Computed values

Calculations on AgFPbS (space group #67) with r²SCAN+rVV10 yield a theoretical density of 7.83 g/cm^3, an energy relative to competing phases of 6 meV per atom and a cohesive energy per atom of 3.73 eV per atom.